First-principles data

molybdenum nickel nitride (Mo3Ni2N) (No. 213), neutral v_N center, 24-atom cell, chemical potentials of the pure elements | hybrid DFT (HSE06) (remark: doubtful: it includes the strain energy of another functional's geometry) | E_form: 2.52 eV